With r²SCAN ΔSCF on HSE06 geometries, we obtain for a Si atom (bonded to 1 O at 1.68 Å and 3 Si at 2.33 to 2.40 Å; 2.0 Å into the Si from the interface) in a stack of SiO2 on Si(001) under 1.5% biaxial tension (remark: atoms' shifts narrowly missed their lab check; one small model of the interface; the frozen core made Si's shifts 12% too large in test molecules) a Si 2p chemical shift from the average binding energy in the bulk-like region of the elemental Si of 0.73 eV.
Calculations on an Au–Si defect pair (Au<sub>Si</sub>–Si<sub>i</sub>) in silicon (charge -1, atom: Si with 1 Au at 2.33 Å and 6 Si at 2.52 to 2.61 Å, part of the defect) with PBEsol ΔSCF on r²SCAN geometries (remark: such values missed their lab check; one k-point can split like atoms by about 0.3 eV; the frozen core may make Si's shifts 10 to 20% too large) yield a Si 2p BE shift vs. pristine crystal of -0.22 eV.